Computed values

[r²SCAN] NaRhGeO4 in Pmc21: calculated minimum direct band gap = 1.84 eV
[r²SCAN+U] FePdF5 in #5: calculated minimum direct band gap = 2.11 eV
[r²SCANh] cubic sodium sulfide: calculated minimum direct band gap = 3.65 eV, volumetric mass density = 1.88 g/cm^3, E_hull (compound itself excluded from the hull) = -608 meV per atom; vs lab value: density 1.86 g/cm³ (fluorite, pycnometric)
[HSE] NaLuS2 in R-3m: calculated minimum direct band gap = 4.34 eV